Computed values

r²SCAN molecular dynamics predicts that the O recoil in HfO2 (monoclinic baddeleyite structure, axes a < b < c, β = 99°, bonded to 4 Hf, 192-atom cell at 0 K, kicked along [0.99 -1 -0.94], 71° from pointing at a bonded neighbour, on a line that passes 0.1 Å from the O atom 3.6 Å ahead) has a farthest excursion of the struck atom (after a recoil of 11.9 eV) of 2.32 Å.

HSE gives a Si DB with three O nearest neighbours near the Si(001)/SiO2 interface (model #2) (2.6 Å into the amorphous SiO2 from interface 1, total charge 0, reaction: Si-H + HF → Si-F + H2) (remark: one path at one site in one model; not checked against measurements) a forward barrier of 1.65 eV, a reverse barrier of 2.75 eV and a reaction energy (final less initial state) of -1.10 eV.

GGA-PBEsol predicts that C11b WSi2 with As substituted on Si sites at the (114)[1-10] symmetric tilt grain boundary (one impurity atom per 0.82 nm²) (remark: not checked against measurements) has a segregation energy from a substitutional site in bulk WSi2 (negative if bound) (most stable site) of -0.60 eV.

r²SCAN-D4/SMD//B3LYP-D4 gives Si–N hydrolysis of SiH2(NH2)-NHSiH3 (H-rich nitride/polysilazane cluster model) in pure water (associative reaction in pure water with 3 more waters included explicitly) (remark: this method missed its lab check; the change with temperature is unreliable; ωB97M-V's Si-N barriers are far below those from measured etch rates) a log10 of the Eyring rate per bond in s⁻¹ (80 °C, in pure water) of 1.2 and a log10 of the Eyring rate per bond in s⁻¹ (160 °C, in pure water) of 1.8.

HSE06-D3//r²SCAN+rVV10 predicts that CH3 adsorbed on Si(100)-(2×1), with one H on each dimer atom (coverage 0.85 per nm², intact) (remark: not checked against measurements; at best metastable, as a reacted form is lower in r2SCAN+rVV10; a bond of the surface opens) has an adsorption energy (negative if bound) of -1.16 eV.

a collision-limit estimate on r²SCAN-D4//PBE0-D3(BJ) gives the gas-phase reaction HfF4 → HfF3 + F (remark: not checked against measurements) a log10 of an upper bound on the high-pressure rate constant in s⁻¹ (200 °C) of -55.4, a log10 of an upper bound on the high-pressure rate constant in s⁻¹ (300 °C) of -42.7 and a log10 of an upper bound on the high-pressure rate constant in s⁻¹ (400 °C) of -33.8.

r²SCAN molecular dynamics predicts that one impact of a neutral 4 eV Xe atom on adsorbate-free Pt(111) (θi = 45° from the normal, impact parameters b1 = 1.09 Å and b2 = 1.00 Å (both top-layer Pt), Ts = 0 K, depth = 0 at the topmost host atom, negative above) (remark: one trajectory, not a mean) has a distance from the projectile to its nearest atom (at 1.3 fs) of 4.45 Å, a distance from the projectile to its nearest atom (at 27.2 fs) of 4.01 Å, a distance from the projectile to its nearest atom (at 53.7 fs) of 3.61 Å, a distance from the projectile to its nearest atom (at 80.2 fs) of 3.29 Å, a distance from the projectile to its nearest atom (at 107.4 fs) of 2.85 Å and a distance from the projectile to its nearest atom (at 136.6 fs) of 2.35 Å.

RPBE//rev-vdW-DF2 predicts that the reaction CH2CH* + O* → CH2C* + OH* on the Ni(111) surface (remark: not checked against measurements) has a reaction energy (each species adsorbed separately) of -0.13 eV.